First-principles data

We ran PET-OMat-S (machine-learned potential) on PtPdGe (space group F-43m) and found that its volume per atom is 17.0 Å³ per atom. When HgSb2 (space group I4_122) is calculated with GGA-PBEsol, the volume per atom is 30.9 Å³ per atom. We ran DFT-LDA on NaRb2AsF6 (space group Fm-3m) (remark: doubtful: it includes the strain energy of another functional's geometry) and found that its formation energy from the elements is -2.71 eV per atom. We ran GW (G0W0@HSE06) on TaAlO4 (space group I4_1md) and found that its computed E_g^dir is 4.940 eV. We ran HSE on SnZnAs2 (space group R3m) and found that its density of states within about 0.2 eV of the Fermi energy is 0.014 states/eV per atom and its energy difference ΔE with respect to the I-42d phase is 43.22 meV per atom. When Al5Ir (space group I4/mcm) is calculated with r²SCAN, the density of states within about 0.4 eV of the Fermi energy is 0.265 states/eV per atom. We ran r²SCAN+D3(BJ) on Pt2TaSSe5 (space group P3m1) (at 2 GPa) and found that its volume per atom is 20.3 Å³ per atom. When PdCaN (space group P4_2/mmc) is calculated with optB86b-vdW, the volume per atom is 16.5 Å³ per atom. When FeRbSe2 (space group C2/c) is calculated with r²SCAN, the total magnetic moment per atom is 0.00 μB/atom. When ZnCN2 (space group R-3m) is calculated with GGA-PBEsol, the elastic stiffness c44 is 10.09 GPa, the highest Gamma-point phonon wavenumber of the calculated cell is 2084 cm^-1 and the Hill-averaged Poisson ratio is 0.380. When Cd4Mg2S3Se3 (space group P2/m) is calculated with GGA-PBEsol, the computed E_gap is 0.00 eV. When CdLi2GeSe2Te2 (space group C2) is calculated with vdW-DF3-opt2, the conduction-band effective mass is 0.15 m0. We ran PBEsol+SOC on ZrIn2Al (space group I4/mmm) (remark: doubtful: it includes the strain energy of another functional's geometry) and found that its formation energy from the elements is -0.33 eV per atom. We ran r²SCAN on AlB2P2As (space group Imm2) and found that its computed E_g^dir is 0.579 eV. When Mo4GeC2Sb (space group P-6m2) is calculated with HSE, the density of states within about 0.2 eV of the Fermi energy is 0.395 states/eV per atom. When ordered CdSe0.5Te0.5 (space group I-42d) is calculated with GGA-PBEsol, the volume per atom is 31.0 Å³ per atom.